Simulation summary

| compound | symmetry | case | functional | remark | result |
|---|---|---|---|---|---|
| AsP3Sc8Te4 | R-3m, rhombohedral | - | PET-OMAD-S (machine-learned potential) | - | C44 70.10 GPa; Poisson's ratio (Hill) 0.222; longitudinal acoustic velocity (polycrystalline average) 5.634 km s⁻¹; polycrystalline transverse sound velocity 3.366 km s⁻¹; θD from the mean sound velocity 399.7 K |
| Cd3S2Se4Zn3 | P3m1, trigonal | - | Stillinger-Weber (force field) | - | C44 28.93 GPa; Poisson's ratio (Hill) 0.274; longitudinal acoustic velocity (polycrystalline average) 4.569 km s⁻¹; polycrystalline transverse sound velocity 2.549 km s⁻¹; θD from the mean sound velocity 292.0 K |
| Co7Hf | P-6m2, hexagonal | - | r2SCAN meta-GGA | - | C44 47.56 GPa; maximum spin magnetic moment on a single atom 1.926 Bohr magnetons |
| Al3HgIr4 | P4/mmm, tetragonal | - | MACE-MPA-0 (machine-learned potential) | doubtful: it relaxed to a cell whose proportions differ from the given one's by over 8% | C44 94.04 GPa; Poisson's ratio (Hill) 0.347; longitudinal acoustic velocity (polycrystalline average) 4.920 km s⁻¹; polycrystalline transverse sound velocity 2.379 km s⁻¹; θD from the mean sound velocity 324.6 K |
| Ba4Al | I4/m | - | PET-OMAD-S (machine-learned potential) | - | C44 11.03 GPa; Poisson's ratio (Hill) 0.201 |
| Al2CoFeMn2Rh2 | P-4m2, tetragonal | - | PET-OMat-S (machine-learned potential) | - | C44 117.3 GPa; Poisson's ratio (Hill) 0.265; longitudinal acoustic velocity (polycrystalline average) 5.874 km s⁻¹; polycrystalline transverse sound velocity 3.320 km s⁻¹; θD from the mean sound velocity 472.0 K |
| HfTiRuNi | P4mm | - | PET-OMat-S (machine-learned potential) | - | C44 56.28 GPa; Poisson's ratio (Hill) 0.367; longitudinal acoustic velocity (polycrystalline average) 4.745 km s⁻¹; polycrystalline transverse sound velocity 2.173 km s⁻¹; θD from the mean sound velocity 293.4 K |
| Al4Pd5Y | P4/mmm, tetragonal | lattice parameters set to ScPd5Al4 values | r2SCAN meta-GGA | - | C44 79.28 GPa; Poisson's ratio (Hill) 0.356; longitudinal acoustic velocity (polycrystalline average) 5.530 km s⁻¹; polycrystalline transverse sound velocity 2.613 km s⁻¹; θD from the mean sound velocity 355.7 K |
| Y2RuCo3 | R-3m | - | PET-OMat-S (machine-learned potential) | - | C44 31.66 GPa; Poisson's ratio (Hill) 0.358; longitudinal acoustic velocity (polycrystalline average) 4.407 km s⁻¹; polycrystalline transverse sound velocity 2.074 km s⁻¹; θD from the mean sound velocity 276.2 K |
| As2BaNb | R-3m, rhombohedral | - | PET-OMAD-S (machine-learned potential) | - | C44 66.30 GPa; Poisson's ratio (Hill) 0.269; longitudinal acoustic velocity (polycrystalline average) 4.551 km s⁻¹; polycrystalline transverse sound velocity 2.559 km s⁻¹; θD from the mean sound velocity 294.6 K |
| AgCu7 | P-6m2, hexagonal | - | SevenNet-0 (machine-learned potential) | - | C44 5.86 GPa; Poisson's ratio (Hill) 0.417 |
| AgMn2Ta3 | P4/mmm, tetragonal | - | PET-OMat-S (machine-learned potential) | - | C44 71.33 GPa; Poisson's ratio (Hill) 0.334; longitudinal acoustic velocity (polycrystalline average) 4.515 km s⁻¹; polycrystalline transverse sound velocity 2.254 km s⁻¹; θD from the mean sound velocity 301.2 K |